ωB97M-V//r2SCAN+rVV10 predicts that the reaction C8H11O2Si* + H2O → C8H12O3Si + H* at a full inhibitor layer of trimethoxy(phenyl)silane (bound by SiPh(OMe)3 + H* → SiC8H11O2* + CH4O; 2.5 per nm²) on OH-terminated amorphous HfO2 (6.7 OH nm⁻²) (A = 1.19 nm² per cell) (remark: r2SCAN+rVV10 missed its lab check on layers' densities and losses; one patch of a glass that a learned potential made) has an E(adsorbed products) − E(separated reactants) of 0.37 eV, an overall energy change of reaction from isolated reactants to isolated products of 1.54 eV and an energy required to desorb the gaseous product of 1.17 eV.